MACE-MPA-0 (machine-learned potential) gives AlGaIn₂Se₆ (P6̄m2) a Voigt–Reuss–Hill shear modulus of 13.58 GPa, a polycrystalline Young's modulus (Hill) of 37.76 GPa, a C11 of 77.78 GPa, a C12 of 68.37 GPa, a C13 of 32.43 GPa and a C33 of 97.72 GPa. PET-MAD-S 1.6+D3(BJ) (machine-learned potential) predicts that half-Heusler PtHfGe has a Voigt–Reuss–Hill shear modulus of 55.82 GPa, a polycrystalline Young's modulus (Hill) of 150.3 GPa, a C11 of 212.3 GPa, a C12 of 138.1 GPa, a C44 of 73.38 GPa and a Voigt-Reuss-Hill Poisson ratio ν_VRH of 0.346. SevenNet-l3i5 (machine-learned potential) gives Sn₂GeSiO₆ (R3) a Voigt–Reuss–Hill shear modulus of 17.96 GPa, a polycrystalline Young's modulus (Hill) of 45.99 GPa, a C11 of 174.4 GPa, a C12 of 55.11 GPa, a C13 of 4.02 GPa and a C33 of 16.41 GPa. PET-MAD-S 1.6 (machine-learned potential) predicts that WRh (P4/mmm) has a Voigt–Reuss–Hill shear modulus of 118.9 GPa, a polycrystalline Young's modulus (Hill) of 312.3 GPa, a C11 of 559.5 GPa, a C12 of 84.31 GPa, a C13 of 204.4 GPa and a C33 of 412.4 GPa. PET-OMat-S (machine-learned potential) gives Al₇Ag (R3̄m) a Voigt–Reuss–Hill shear modulus of 27.08 GPa, a polycrystalline Young's modulus (Hill) of 72.55 GPa, a C11 of 110.1 GPa, a C12 of 56.74 GPa, a C13 of 57.92 GPa and a C33 of 112.8 GPa. PET-OMat-S (machine-learned potential) gives Ni₃Ir₃FeMn (P4̄m2) a Voigt–Reuss–Hill shear modulus of 110.5 GPa, a polycrystalline Young's modulus (Hill) of 270.5 GPa, a C11 of 257.0 GPa, a C12 of 125.6 GPa, a C13 of 108.6 GPa and a C33 of 272.8 GPa. PET-MAD-S 1.6 (machine-learned potential) gives AlGaIn₂Sb₄ (Cm) a Voigt–Reuss–Hill shear modulus of 23.49 GPa and a polycrystalline Young's modulus (Hill) of 60.02 GPa. r²SCAN predicts that PbGe4Si7 (Cm) has a Voigt–Reuss–Hill shear modulus of 54.72 GPa, a polycrystalline Young's modulus (Hill) of 133.2 GPa, a Voigt-Reuss-Hill Poisson ratio ν_VRH of 0.217, a longitudinal sound speed in the polycrystalline material of 5.930 km/s, a polycrystalline transverse sound velocity of 3.564 km/s and a θD from the mean sound velocity of 416.9 K. MACE-MPA-0 (machine-learned potential) predicts that NbTa₃Hf₂C₆ (Pm) has a Voigt–Reuss–Hill shear modulus of 219.2 GPa, a polycrystalline Young's modulus (Hill) of 541.8 GPa, a Voigt-Reuss-Hill Poisson ratio ν_VRH of 0.236, a longitudinal sound speed in the polycrystalline material of 7.063 km/s, a polycrystalline transverse sound velocity of 4.151 km/s and a θD from the mean sound velocity of 605.4 K. SevenNet-l3i5 (machine-learned potential) predicts that Zn₂Cd₂S₃Se (Cm) has a Voigt–Reuss–Hill shear modulus of 17.73 GPa, a polycrystalline Young's modulus (Hill) of 48.18 GPa, a Voigt-Reuss-Hill Poisson ratio ν_VRH of 0.359, a longitudinal sound speed in the polycrystalline material of 4.191 km/s, a polycrystalline transverse sound velocity of 1.968 km/s and a θD from the mean sound velocity of 228.4 K. GGA-PBE gives ordered Mg₀.₅Zn₀.₅O (Pmc2₁) a Voigt–Reuss–Hill shear modulus of 44.25 GPa and a polycrystalline Young's modulus (Hill) of 118.3 GPa. PET-MAD-S 1.6+D3(BJ) (machine-learned potential) gives Rb4TiPtH12 (P-3m1) a Voigt–Reuss–Hill shear modulus of 14.54 GPa, a polycrystalline Young's modulus (Hill) of 34.26 GPa, a C11 of 40.79 GPa, a C12 of 13.32 GPa, a C13 of 4.69 GPa and a C33 of 34.71 GPa. r²SCAN predicts that RuGe (Pm3̄m) has a Voigt–Reuss–Hill shear modulus of 75.89 GPa, a polycrystalline Young's modulus (Hill) of 205.4 GPa, a C11 of 433.0 GPa, a C12 of 133.2 GPa, a C44 of 46.32 GPa and a Voigt-Reuss-Hill Poisson ratio ν_VRH of 0.353. MACE-MPA-0 (machine-learned potential) gives CuPb₂O₂Br (R3̄m) a Voigt–Reuss–Hill shear modulus of 12.00 GPa, a polycrystalline Young's modulus (Hill) of 33.55 GPa, a C11 of 64.95 GPa, a C12 of 40.84 GPa, a C13 of 49.41 GPa and a C33 of 102.8 GPa. SevenNet-0 (machine-learned potential) predicts that HfSiC₂ (P6₃mc) has a Voigt–Reuss–Hill shear modulus of 67.88 GPa, a polycrystalline Young's modulus (Hill) of 182.0 GPa, a C11 of 314.5 GPa, a C12 of 150.3 GPa, a C13 of 117.8 GPa and a C33 of 315.6 GPa. MACE-MPA-0 (machine-learned potential) gives PdIrMn₆ (P6̄m2) a Voigt–Reuss–Hill shear modulus of 79.30 GPa, a polycrystalline Young's modulus (Hill) of 161.3 GPa, a C11 of 206.4 GPa, a C12 of 21.97 GPa, a C13 of -28.29 GPa and a C33 of 168.9 GPa. SevenNet-l3i5 (machine-learned potential) predicts that CoCrB₂ (Pmn2₁) has a Voigt–Reuss–Hill shear modulus of 98.36 GPa and a polycrystalline Young's modulus (Hill) of 260.8 GPa. MACE-MPA-0+D3(BJ) (machine-learned potential) predicts that MgBiSbSe4 (C2/m) has a Voigt–Reuss–Hill shear modulus of 12.71 GPa, a polycrystalline Young's modulus (Hill) of 34.02 GPa, a Voigt-Reuss-Hill Poisson ratio ν_VRH of 0.339, a longitudinal sound speed in the polycrystalline material of 2.925 km/s, a polycrystalline transverse sound velocity of 1.444 km/s and a θD from the mean sound velocity of 162.7 K. GFN1-xTB (tight binding) gives zinc-blende Sn₀.₅Ge₀.₅ a Voigt–Reuss–Hill shear modulus of 22.94 GPa, a polycrystalline Young's modulus (Hill) of 61.58 GPa, a C11 of 86.49 GPa, a C12 of 54.32 GPa and a C44 of 29.10 GPa. GGA-PBEsol predicts that SiS₂ (silicon(IV) sulfide) (P3₂21) has a Voigt–Reuss–Hill shear modulus of 16.86 GPa, a polycrystalline Young's modulus (Hill) of 43.51 GPa, a C11 of 47.20 GPa, a C12 of 29.10 GPa and a C13 of 14.27 GPa. MACE-MPA-0 (machine-learned potential) gives AuAg2In (P-6m2) a Voigt–Reuss–Hill shear modulus of 17.09 GPa, a polycrystalline Young's modulus (Hill) of 47.56 GPa, a C11 of 87.75 GPa, a C12 of 65.82 GPa, a C13 of 59.75 GPa and a C33 of 115.8 GPa. PET-OMat-S (machine-learned potential) predicts that scrutinyite (lead(IV) oxide) has a Voigt–Reuss–Hill shear modulus of 39.12 GPa, a polycrystalline Young's modulus (Hill) of 104.1 GPa, a Voigt-Reuss-Hill Poisson ratio ν_VRH of 0.331, a longitudinal sound speed in the polycrystalline material of 4.101 km/s, a polycrystalline transverse sound velocity of 2.062 km/s and a θD from the mean sound velocity of 283.1 K. PET-MAD-S 1.6 (machine-learned potential) gives NaCs₂I₃ (P3̄m1) a Voigt–Reuss–Hill shear modulus of 4.82 GPa, a polycrystalline Young's modulus (Hill) of 12.64 GPa, a C11 of 14.24 GPa, a C12 of 7.58 GPa, a C13 of 9.79 GPa and a C33 of 21.56 GPa. PET-MAD-S 1.6 (machine-learned potential) gives Mg3SeTe2 (Imm2) a Voigt–Reuss–Hill shear modulus of 14.83 GPa, a polycrystalline Young's modulus (Hill) of 39.50 GPa, a Voigt-Reuss-Hill Poisson ratio ν_VRH of 0.332, a longitudinal sound speed in the polycrystalline material of 4.033 km/s, a polycrystalline transverse sound velocity of 2.023 km/s and a θD from the mean sound velocity of 214.8 K.